Hf2ZrCu6 [P6/mmm] / r²SCAN / absorption of a small sphere in water (400 to 700 nm) 17 μm²/μm³ / absorption of a small sphere in water (700 to 1350 nm) 4.0 μm²/μm³
Sr2Ir4Sn3Sb [P-4m2] / r²SCAN / absorption of a small sphere in water (400 to 700 nm) 24 μm²/μm³ / absorption of a small sphere in water (700 to 1350 nm) 4.8 μm²/μm³
EuPb3 [Pm-3m] / r²SCAN / absorption of a small sphere in water (400 to 700 nm) 12 μm²/μm³ / absorption of a small sphere in water (700 to 1350 nm) 2.0 μm²/μm³
SrMgRh [Pnma] / r²SCAN / absorption of a small sphere in water (400 to 700 nm) 21 μm²/μm³ / absorption of a small sphere in water (700 to 1350 nm) 6.1 μm²/μm³
Ca3Au2Bi [P-3m1] / r²SCAN / absorption of a small sphere in water (400 to 700 nm) 23 μm²/μm³ / absorption of a small sphere in water (700 to 1350 nm) 5.1 μm²/μm³
Zr3GaO [Cmcm] / r²SCAN / absorption of a small sphere in water (400 to 700 nm) 15 μm²/μm³ / absorption of a small sphere in water (700 to 1350 nm) 6.8 μm²/μm³
NbMoNi6 [Pmm2] / r²SCAN / absorption of a small sphere in water (400 to 700 nm) 7.4 μm²/μm³ / absorption of a small sphere in water (700 to 1350 nm) 2.8 μm²/μm³
InGa3Bi [C2/m] / r²SCAN / absorption of a small sphere in water (400 to 700 nm) 6.1 μm²/μm³ / absorption of a small sphere in water (700 to 1350 nm) 1.4 μm²/μm³
Nd3Co13B2 [P6/mmm] / r²SCAN / absorption of a small sphere in water (400 to 700 nm) 15 μm²/μm³ / absorption of a small sphere in water (700 to 1350 nm) 4.2 μm²/μm³
Y5Bi4P [I4/m] / r2SCAN+rVV10 / absorption of a small sphere in water (400 to 700 nm) 12 μm²/μm³ / absorption of a small sphere in water (700 to 1350 nm) 4.6 μm²/μm³
La2PdAl2 [C2/m] / r²SCAN / absorption of a small sphere in water (400 to 700 nm) 18 μm²/μm³ / absorption of a small sphere in water (700 to 1350 nm) 5.0 μm²/μm³
AgNiF2 [R-3m] / r2SCAN+U+rVV10 / absorption of a small sphere in water (400 to 700 nm) 46 μm²/μm³ / absorption of a small sphere in water (700 to 1350 nm) 4.5 μm²/μm³
Mo4SiB [P4/mcc] / r²SCAN / absorption of a small sphere in water (400 to 700 nm) 11 μm²/μm³ / absorption of a small sphere in water (700 to 1350 nm) 4.3 μm²/μm³
Ti2TaRh [P4/mmm] / r²SCAN / absorption of a small sphere in water (400 to 700 nm) 13 μm²/μm³ / absorption of a small sphere in water (700 to 1350 nm) 3.9 μm²/μm³
Sr2AgAu4Ga3 [P-4m2] / r²SCAN / absorption of a small sphere in water (400 to 700 nm) 27 μm²/μm³ / absorption of a small sphere in water (700 to 1350 nm) 4.7 μm²/μm³
PdSbAs2 [C2/m] / r²SCAN / absorption of a small sphere in water (400 to 700 nm) 12 μm²/μm³ / absorption of a small sphere in water (700 to 1350 nm) 5.1 μm²/μm³